First-principles data

Crystal	System	Theory	Remark	Lowest principal value of the elastic dipole (positive if it expands the crystal) (charge +2, Fermi level at the valence band top) [eV]	Middle principal value of the elastic dipole (positive if it expands the crystal) (charge +2, Fermi level at the valence band top) [eV]	Highest principal value of the elastic dipole (positive if it expands the crystal) (charge +2, Fermi level at the valence band top) [eV]
baddeleyite-type HfO2	N replacing O (NO), ground-state structure at each charge state q	DD-r2SCAN	the supercell may bias an open shell's anisotropy; not checked against measurements	-0.6	5.0	10.0